DFT results

| Crystal | Symmetry | Method | CBM effective mass [m_e] |
|---|---|---|---|
| cubic In₄SnTe₄ | Pa3̄ | r²SCAN+D3(BJ)-ATM | 0.12 |